{"compound": "Pb2MgS2Se", "space_group": "P-3m1", "system": "+3% (0001) biaxial strain, out-of-plane dimension fixed", "method": "PBEsol", "ΔE vs. the undeformed cell [meV atom⁻¹]": 16.34, "average of the two in-plane principal stresses (tension taken as positive) [GPa]": 3.611}
{"compound": "Ta2O5 (tantalum pentoxide)", "space_group": "Cmmm", "system": "uniaxially strained by +1.5% along [001]", "method": "RPBE", "ΔE vs. the undeformed cell [meV atom⁻¹]": 6.186, "tension-positive uniaxial stress [GPa]": 9.279}
{"compound": "CoCu3", "space_group": "R-3m", "system": "(11-20) plane strained biaxially by -3%", "method": "MEAM (force field)", "ΔE vs. the undeformed cell [meV atom⁻¹]": 17.94, "average of the two in-plane principal stresses (tension taken as positive) [GPa]": -8.244}
{"compound": "Al3P2As", "space_group": "P3m1", "system": "+2.4% (0001) biaxial strain, out-of-plane dimension fixed", "method": "GFN1-xTB (tight binding)", "ΔE vs. the undeformed cell [meV atom⁻¹]": 11.87, "average of the two in-plane principal stresses (tension taken as positive) [GPa]": 3.453}
{"compound": "Mo2STe3", "space_group": "P-3m1", "system": "-2.25% biaxial strain in the (0001) plane", "method": "rev-vdW-DF2", "ΔE vs. the undeformed cell [meV atom⁻¹]": 13.38, "average of the two in-plane principal stresses (tension taken as positive) [GPa]": -4.123}
{"compound": "ordered Ga0.25Al0.75Sb", "space_group": "R3m", "system": "(0001) plane strained biaxially by -1.5%", "method": "PBE", "ΔE vs. the undeformed cell [meV atom⁻¹]": 4.843, "average of the two in-plane principal stresses (tension taken as positive) [GPa]": -1.727}
{"compound": "MnFe5Ni6", "space_group": "P4/mmm", "system": "-3% biaxial strain in the (001) plane, other dimensions held", "method": "PBEsol", "remark": "doubtful", "ΔE vs. the undeformed cell [meV atom⁻¹]": 30.23}
{"compound": "TiWAl", "space_group": "Fmm2", "system": "uniaxially strained by -1.6% along [010]", "method": "PET-MAD-S 1.6 (machine-learned potential)", "ΔE vs. the undeformed cell [meV atom⁻¹]": 3.009, "tension-positive uniaxial stress [GPa]": -3.752}
{"compound": "RbSbF6 (rubidium hexafluoroantimonate)", "space_group": "R-3", "system": "(10-10) plane strained biaxially by -2.4%", "method": "PBEsol", "ΔE vs. the undeformed cell [meV atom⁻¹]": 3.189, "average of the two in-plane principal stresses (tension taken as positive) [GPa]": -0.861}
{"compound": "cubic silver oxide", "space_group": "Pn-3m", "system": "(001) plane strained biaxially by -1%", "method": "PBEsol", "ΔE vs. the undeformed cell [meV atom⁻¹]": 0.026, "average of the two in-plane principal stresses (tension taken as positive) [GPa]": -0.042}
{"compound": "In5Ga3N8", "space_group": "P-4", "system": "+0.5% biaxial strain in the (001) plane", "method": "PBE", "ΔE vs. the undeformed cell [meV atom⁻¹]": 0.332, "average of the two in-plane principal stresses (tension taken as positive) [GPa]": 0.812}
{"compound": "Cu4In3AlO8", "space_group": "C2/m", "system": "-0.75% biaxial strain in the (001) plane", "method": "SevenNet-l3i5 (machine-learned potential)", "ΔE vs. the undeformed cell [meV atom⁻¹]": 1.093, "average of the two in-plane principal stresses (tension taken as positive) [GPa]": -1.774}
{"compound": "zinc-blende ZnS", "space_group": "F-43m", "system": "+3% biaxial strain in the (001) plane, other dimensions held", "method": "PET-OMat-S (machine-learned potential)", "ΔE vs. the undeformed cell [meV atom⁻¹]": 16.26, "average of the two in-plane principal stresses (tension taken as positive) [GPa]": 4.023}
{"compound": "Ag2CuAl9", "space_group": "P4/mmm", "system": "+2.4% (001) biaxial strain, out-of-plane dimension fixed", "method": "r2SCAN", "remark": "doubtful", "ΔE vs. the undeformed cell [meV atom⁻¹]": 12.56}
{"compound": "Ba3Si6N2O12", "space_group": "P-3", "system": "uniaxially strained by +1% along [1-100]", "method": "PBEsol", "ΔE vs. the undeformed cell [meV atom⁻¹]": 0.455, "tension-positive uniaxial stress [GPa]": 1.252}
{"compound": "Ga5AlP6", "space_group": "Pm", "system": "(001) plane strained biaxially by -1.5%", "method": "PET-OMat-S (machine-learned potential)", "ΔE vs. the undeformed cell [meV atom⁻¹]": 5.388, "average of the two in-plane principal stresses (tension taken as positive) [GPa]": -2.813}
{"compound": "RbLaAsCl", "space_group": "R3m", "system": "-1% biaxial strain in the (0001) plane", "method": "SevenNet-0 (machine-learned potential)", "ΔE vs. the undeformed cell [meV atom⁻¹]": 1.448, "average of the two in-plane principal stresses (tension taken as positive) [GPa]": -0.679}
{"compound": "ordered Si0.5Ge0.5", "space_group": "R-3m", "system": "uniaxial ε_[11-20] = +3%, ε_⊥ = 0", "method": "PBEsol", "ΔE vs. the undeformed cell [meV atom⁻¹]": 9.285, "tension-positive uniaxial stress [GPa]": 4.515}
{"compound": "ThCr2Si2-type BaPd2As2", "space_group": "I4/mmm", "system": "(001) plane strained biaxially by +3.6%", "method": "PET-MAD-S 1.6 (machine-learned potential)", "ΔE vs. the undeformed cell [meV atom⁻¹]": 18.55, "average of the two in-plane principal stresses (tension taken as positive) [GPa]": 3.632}
{"compound": "BaYCu2O5", "space_group": "P4/mmm", "system": "(001) plane strained biaxially by -0.75%", "method": "r2SCAN", "remark": "doubtful", "ΔE vs. the undeformed cell [meV atom⁻¹]": 1.747}
{"compound": "AlN", "space_group": "F-43m", "system": "+1.6% biaxial strain in the (110) plane", "method": "PBE", "ΔE vs. the undeformed cell [meV atom⁻¹]": 7.295, "average of the two in-plane principal stresses (tension taken as positive) [GPa]": 6.856}
{"compound": "ordered In0.75Ga0.25Se0.75S0.25", "space_group": "P3m1", "system": "(0001) plane strained biaxially by +1.5%", "method": "PET-MAD-S 1.6+D3(BJ) (machine-learned potential)", "ΔE vs. the undeformed cell [meV atom⁻¹]": 3.553, "average of the two in-plane principal stresses (tension taken as positive) [GPa]": 1.346}
{"compound": "ZrGeSi2O8", "space_group": "I-4", "system": "+1.5% (001) biaxial strain, out-of-plane dimension fixed", "method": "PBEsol", "ΔE vs. the undeformed cell [meV atom⁻¹]": 7.247, "average of the two in-plane principal stresses (tension taken as positive) [GPa]": 8.558}
{"compound": "AlTaO4 (aluminum tantalate)", "space_group": "Cmc21", "system": "(001) plane strained biaxially by +0.75%", "method": "PBEsol", "ΔE vs. the undeformed cell [meV atom⁻¹]": 1.193, "average of the two in-plane principal stresses (tension taken as positive) [GPa]": 2.346}